Calculated properties

| Crystal | Symmetry | Method | Result |
|---|---|---|---|
| WTi3Bi6O18 | P1, no. 1 | DFT-r2SCAN | tungsten 5d occupation number per atom 3.0; occupied W 5d band centre relative to the VBM -4.62 eV; oxygen 2p occupation number per atom 4.9; occupied O 2p band centre relative to the VBM -2.51 eV |
| ordered YIn2.5Ga0.5 | Pbam, no. 55 | DFT-r2SCAN | yttrium 4d occupation number per atom 2.3; EF-referenced center of mass of the occupied Y 4d partial DOS -2.26 eV; indium 5s occupation number per atom 1.1; EF-referenced center of mass of the occupied In 5s partial DOS -5.57 eV; indium 5p occupation number per atom 1.9; EF-referenced center of mass of the occupied In 5p partial DOS -3.20 eV |
| Rh3CaGeSi | P-6m2, no. 187 | DFT-r2SCAN | rhodium 4d occupation number per atom 8.5; EF-referenced center of mass of the occupied Rh 4d partial DOS -2.70 eV; germanium 4s occupation number per atom 1.4; EF-referenced center of mass of the occupied Ge 4s partial DOS -9.53 eV; germanium 4p occupation number per atom 2.8; EF-referenced center of mass of the occupied Ge 4p partial DOS -3.98 eV |
| Ga4InCa | P6/mmm, no. 191 | DFT-r2SCAN | gallium 4p occupation number per atom 2.2; EF-referenced center of mass of the occupied Ga 4p partial DOS -3.44 eV |
| TlVO5Te | Pna21, no. 33 | DFT-r2SCAN | tellurium 5s occupation number per atom 1.3; occupied Te 5s band centre relative to the VBM -8.12 eV; tellurium 5p occupation number per atom 1.8; occupied Te 5p band centre relative to the VBM -4.21 eV; oxygen 2p occupation number per atom 4.8; occupied O 2p band centre relative to the VBM -2.65 eV |
| C20H14ClNO2 | P-1 | r2SCAN+rVV10 | carbon 2p occupation number per atom 2.7; occupied C 2p band centre relative to the VBM -5.10 eV; hydrogen 1s occupation number per atom 0.7; occupied H 1s band centre relative to the VBM -6.16 eV; oxygen 2p occupation number per atom 4.6; occupied O 2p band centre relative to the VBM -4.41 eV |
| Ba2CN2BrCl | Cm, no. 8 | r2SCAN+rVV10 | bromine 4p occupation number per atom 5.8; occupied Br 4p band centre relative to the VBM -2.03 eV; chlorine 3p occupation number per atom 5.8; occupied Cl 3p band centre relative to the VBM -2.21 eV |
| TlKF4 | P31, no. 144 | DFT-r2SCAN | potassium 3p occupation number per atom 6.0; occupied K 3p band centre relative to the VBM -9.05 eV; thallium 6s occupation number per atom 0.6; occupied Tl 6s band centre relative to the VBM -4.27 eV; thallium 6p occupation number per atom 0.5; occupied Tl 6p band centre relative to the VBM -2.14 eV |
| Al4NiLu | Cmcm, no. 63 | DFT-r2SCAN | lutetium 5d occupation number per atom 2.5; EF-referenced center of mass of the occupied Lu 5d partial DOS -2.75 eV; lutetium 4f occupation number per atom 14; EF-referenced center of mass of the occupied Lu 4f partial DOS -5.01 eV; nickel 3d occupation number per atom 8.9; EF-referenced center of mass of the occupied Ni 3d partial DOS -2.68 eV |
| TlUV2O8 | P-3m1 | r2SCAN+U | uranium 5f occupation number per atom 2.5; occupied U 5f band centre relative to the VBM -1.69 eV; vanadium 3d occupation number per atom 2.9; occupied V 3d band centre relative to the VBM -3.68 eV; oxygen 2p occupation number per atom 4.7; occupied O 2p band centre relative to the VBM -2.77 eV |
| FrSbO(OH)4 | P-1 | DFT-r2SCAN | antimony 5s occupation number per atom 0.7; occupied Sb 5s band centre relative to the VBM -7.97 eV; antimony 5p occupation number per atom 1.1; occupied Sb 5p band centre relative to the VBM -4.37 eV; oxygen 2p occupation number per atom 5.1; occupied O 2p band centre relative to the VBM -2.18 eV |
| CsDy(C2O4)(SO4)·H2O | P21/c, no. 14 | r2SCAN+rVV10 | cesium 5p occupation number per atom 6.0; occupied Cs 5p band centre relative to the VBM -5.54 eV; dysprosium 5d occupation number per atom 1.2; occupied Dy 5d band centre relative to the VBM -4.15 eV; hydrogen 1s occupation number per atom 0.4; occupied H 1s band centre relative to the VBM -6.83 eV |